DFT results

| formula | symmetry | system | theory | ²⁷Al quadrupolar coupling constant [MHz] | N↑ − N↓ in the atom's Voronoi cell [electrons] |
|---|---|---|---|---|---|
| α-aluminum(III) oxide | R-3c, no. 167 | Mg-Mg pair (Mg_{Al}–Mg_{Al}), charge 0, spin 1, about Ci symmetry, nucleus: Al with 6 O at 1.83 to 2.01 Å, 1.84 Å from the atom with the most spin, mean of 2 alike | r2SCAN on HSE06 geometries | 3.11 | -0.007 |